Formula, Symmetry, System, Theory, Remark, Result
"HfO2:In,Nb (6.25 and 6.25 cat%, respectively) in the monoclinic P21/c phase", -, "0 GPa, Hf28In2Nb2O64 quasirandom supercell, single configuration", HSE06 on r2SCAN+rVV10 geometries, not checked against measurements, calculated band gap (counting any defect levels) 4.6 eV
gas-phase dissociative electron attachment e⁻ + BCl3(PMe3) → BCl2(PMe3) + Cl⁻, -, -, B2GP-PLYP-D3(BJ)//ωB97X-D3(BJ), not checked against measurements, thermochemical threshold Eth(0 K) 1.13 eV
"dried non-crystalline SiO2 featuring exposed, strained Si sites and free OH groups at an areal density of 1.4 nm⁻²", -, "reaction MoCl5 → MoCl4* + Cl* at a full inhibitor layer of aniline (bound by aniline → C6H6N* + H*; 1.4 per nm²), in-plane cell area 1.45 nm²", rev-vdW-DF2//r2SCAN+rVV10, not checked against measurements; one patch of a glass that a learned potential made; the slab has a lower form, transition-state energy relative to the separated reactants 0.44 eV; surface reaction barrier starting from the adsorbed state 1.40 eV; ΔE_rxn (separated reactants → adsorbed products) -0.70 eV
bixbyite In2O3, -, "V_In, In(S6) site, q = -3, without phonon-carrier scattering, n_def = 1e20 cm⁻³", HSE06 (partly with r2SCAN force constants) + T-matrix and Boltzmann transport, the same calculation in r2SCAN missed its lab check on dopants that give free carriers; the defect's scattering is probably a little low; a lower structure may have been missed; this charge state may not be the stable one, lattice contribution to thermal conductivity at room temperature including boundary scattering with Lb = 20 nm 3.15 W/m·K; lattice contribution to thermal conductivity at room temperature including boundary scattering with Lb = 100 nm 4.69 W/m·K; lattice contribution to thermal conductivity at room temperature including boundary scattering with Lb = 1000 nm 7.24 W/m·K
ordered Ge0.25Si0.75, P-4m2, "Ir_Ge, ordered phase of the alloy", DD-RSH-CAM, "spin-orbit coupling matters here, and is left out; less sure for a partly filled d or f shell; this method missed its lab check", ε(0/+) − Ev 0.45 eV; Ec − ε(0/+) 0.45 eV; ε(-/0) − Ev 0.74 eV; Ec − ε(-/0) 0.15 eV
clean Mo(110) surface, -, "reaction Mo(PhEt)2 → C16H19Mo* + H* (by C-H scission; Mo(PhEt)2 = bis(ethylbenzene)molybdenum) at a full inhibitor layer of bis(dimethylamino)dimethylsilane (bound by SiMe2(NMe2)2 → SiC6H17N2* + ½ H2; 2.0 per nm²), in-plane cell area 1.54 nm²", rev-vdW-DF2//r2SCAN+rVV10, "not checked against measurements; a structure isn't fully relaxed; the inhibitors move aside, over an unknown barrier", "transition-state energy relative to the separated reactants 0.79 eV; change in transition-state energy on inhibition, inhibited minus uninhibited, most favourable site on each surface 3.88 eV; ΔE_rxn (separated reactants → adsorbed products) -0.23 eV"
breakdown of CH3CC(O)CHC already adsorbed on ruthenium (0001) into CH3C* and CCHCO*, -, -, optB88-vdW//rev-vdW-DF2, not checked against measurements, ΔEr (each adsorbed species calculated separately) -0.77 eV
amorphous 2:2:1 indium-gallium-zinc oxide, -, "O atom (of a hydroxyl; neighbours Ga at 1.86 Å (which has 4 O), In at 2.31 Å (6 O), Zn at 2.39 Å (5 O); H at 0.973 Å; 0.97 Å from the defect) at interstitial H (charge +1; as a hydroxyl; nearest metals Ga at 2.4 Å, In at 2.5 Å, Zn at 2.8 Å, Ga at 2.9 Å and In at 3.4 Å)", LAK ΔSCF on r2SCAN geometries, "a learned potential made the glass; without the cell's charged background, about 0.2 eV higher per unit of positive charge", core-electron binding energy shift ΔCEBE of O 1s from the O mean in the defect-free film 1.98 eV
Co, P63/mmc, "cleavage along a (0001) plane doped with Fe at Co sites, Fe coverage 4.78 atoms nm⁻² or 1 per 4 primitive 1×1 cells, no net cell charge, cleavage through a 1.98 Å interlayer gap", r2SCAN+rVV10 on rescaled PBEsol geometries, not checked against measurements, relaxed work of separation W_sep (both surfaces combined) 5.12 J/m2
Al on Cu's site in amorphous Cu50Ta50, -, mean over sites, RPBE on r2SCAN geometries, the same calculation in r2SCAN missed its lab check; a learned potential made the glass; only 2 sites gave a value; sites were chosen for an easy hop of the host's atom, vacancy-hop activation energy relative to Cu self-diffusion (migration barrier difference minus binding energy) -0.17 eV
"hydroxylated ZrO2(-111) in the monoclinic phase, with 4.5 bridging OH/nm²", -, "reaction O-H* + HfCp(NMe2)3 → O-Hf(NMe2)3* + CpH (HfCp(NMe2)3 = (cyclopentadienyl)tris(dimethylamido)hafnium), 1.33 nm² supercell, gas pressure 10 Pa", transition-state theory on r2SCAN+rVV10, "this method missed its lab check on sticking probabilities; a lower, reacted state exists; includes a rearrangement of the surface; other bonds change too; with estimated vibrations", "log₁₀ of the net reaction rate per surface site (s⁻¹) at 150 °C, side reactions ignored 2.1; log₁₀ of the net reaction rate per surface site (s⁻¹) at 250 °C, side reactions ignored 0.6; log₁₀ of the net reaction rate per surface site (s⁻¹) at 350 °C, side reactions ignored -0.4; log₁₀ of the net reaction rate per surface site (s⁻¹) at 450 °C, side reactions ignored -1.2"
gas-phase ion-pair formation e⁻ + Mo(NtBu)2Cl → Mo(NtBu)2⁺ + Cl⁻ + e⁻, -, -, PBE0-D3(BJ)//ωB97X-D3(BJ), not checked against measurements, thermochemical threshold Eth(0 K) 7.37 eV
InGaZnO4 in a low-density amorphous state at 4.75 g/cm³, -, "O atom (bonded to 1 In, 1 Ga and 1 Zn; 3.94 Å from the defect) at interstitial H (charge +1; as a hydroxyl; nearest metals Zn at 2.5 Å, In at 2.6 Å, Ga at 2.6 Å, Zn at 2.6 Å and Zn at 2.8 Å)", r2SCAN meta-GGA, such values missed their lab check; a learned potential made the glass; includes a lasting rearrangement of the glass, oxygen-17 quadrupolar coupling C_Q 4.27 MHz; EFG asymmetry parameter η 0.48
"reaction [Ga(OH)3–NH2]⁻(aq) + OH⁻(aq) (Ga–N cleavage, cluster model of GaN in base)", -, "explicit solvation by 3 extra waters, 1 molar etchant, hydrolytic mechanism", ωB97M-V/SMD//B3LYP-D4, "this method missed its lab check; the change with temperature is unreliable; continuum solvation is poor at so high a charge; the metal has fewer neighbors than in many solids, so may react far more easily than its film; the metal may hold too few waters; ωB97M-V's barriers on metals are below measured ones", "free energy of activation ΔG_act (80 °C, max. rise from reactants or any prior minimum) 25.2 kJ mol⁻¹; per-bond log10 TST rate (rate in s⁻¹) for 1 M etchant at T = 80 °C 9.1"
otherwise pristine 2×1-reconstructed silicon (001) surface, -, "band of the Si-H stretch of SiH bonded to Ge and two Si (one mode per cell) at the reacting site after the step SiH2* → SiH* + H* (bridging neighbouring atoms of two dimers in one row (Si and Ge)), 2.4 nm² per periodic cell", r2SCAN+rVV10, the product may have lower forms, mean bond length ⟨r⟩ of the stretching bonds 1.504 Å; Cartesian spring constant between the bonded atoms along the internuclear axis 15.3 eV/Å²
"m-HfO2 (-111) slab in vacuum (P21/c, 6 cation layers)", -, "Hf-site Ba doping in the second metal layer, 1 Ba and 1 vacant O site per 44 Å² of film, uncapped", r2SCAN on r2SCAN+rVV10 geometries, the same calculation in r2SCAN+rVV10 missed its lab check, segregation energy from the film's middle (negative if favorable) -0.324 eV per Ba
"polar o-phase ZrO2 (Pca2_1) doped with Y on 6.25% of cation sites, with 1.56% of the O sites vacant for charge compensation and a further 1.56% vacant uncompensated", -, "0 GPa, Zr30Y2O62 quasirandom supercell, single configuration", r2SCAN meta-GGA, not checked against measurements, bulk modulus (Voigt–Reuss–Hill average) 198 GPa; shear modulus (Voigt–Reuss–Hill average) 94 GPa
gas-phase reaction Sc(acac)3 + H2O → Sc(OH)(acac)2 + Hacac, -, acac: acetylacetonato, ωB97M-V//PBE0-D3(BJ), not checked against measurements, 298 K reaction enthalpy 85.7 kJ mol⁻¹; ΔGr at 298 K and 1 bar 66 kJ mol⁻¹; ΔGr at 500 K and 1 bar 51 kJ mol⁻¹; ΔGr at 700 K and 1 bar 37 kJ mol⁻¹
gaseous In(EtCp)Me2, -, name: (ethylcyclopentadienyl)dimethylindium, ωB97X-D3(BJ), -, minimum In–C distance between central atom and ligand 2.126 Å; longest In–C distance from the central atom to a ligand 3.262 Å; θ(C–In–C) 132 deg; smallest C-In-EtCp angle 96 degrees; largest C-In-EtCp angle 133 degrees
near-interface oxygen vacancy in a-HfO2/a-In2O3, -, "z = 2.4 Å into amorphous In2O3, with z = 0 at interface 1", TASK, one site in one model; shallow levels aren't counted; a lower structure may be missing, thermodynamically stable charge state for all Fermi levels in the gap of amorphous In2O3 2 e
amorphous HfO2 with 6.7 OH per 100 Å² of surface, -, "reaction [C4H9S]* + HfCp2Me2 → Me* + [C4H9S]Hf(C5H5)2Me (HfCp2Me2 = bis(cyclopentadienyl)dimethylhafnium) at a full inhibitor layer of butanethiol (bound by BuSH + OH* → C4H9S* + H2O; 3.3 per nm²), less one molecule per cell,, 1.19 nm² supercell, gas pressure 10 Pa", transition-state theory on HSE06-D3(BJ)//r2SCAN+rVV10, not checked against measurements; an unconfirmed saddle; one patch of a glass that a learned potential made; with estimated vibrations, "log₁₀ of the net reaction rate per surface site (s⁻¹) at 150 °C, side reactions ignored -15.2; log₁₀ of the net reaction rate per surface site (s⁻¹) at 250 °C, side reactions ignored -11.4; log₁₀ of the net reaction rate per surface site (s⁻¹) at 350 °C, side reactions ignored -8.8"
Ir(EtCp) adsorbed on Ir(111), -, -, r2SCAN+rVV10//rev-vdW-DF2, the same calculation in rev-vdW-DF2 missed its lab check, "formation energy, ΔE_form, using solid Ir, CH4 gas and H2 gas as references 6.41 eV"
SiGe (F-43m) with Tl on 3.12% of the Ge sites (7.3×10²⁰ cm⁻³), -, "ordered alloy, periodic array of neutral dopants, at the undoped r2SCAN lattice, no spin-orbit coupling", LAK on r2SCAN geometries, not checked against measurements, hole–dopant scattering potential (rms matrix element × cell volume) for states 0.57 Å⁻¹ apart and 0.34 eV from the band edge 140 eV Å³
gas-phase reaction Nb(CH3O)5 → NbH(CH3O)4 + HCHO, -, -, rev-vdW-DF2//PBE0-D3(BJ), not checked against measurements, ΔHr(T = 298 K) 201.0 kJ mol⁻¹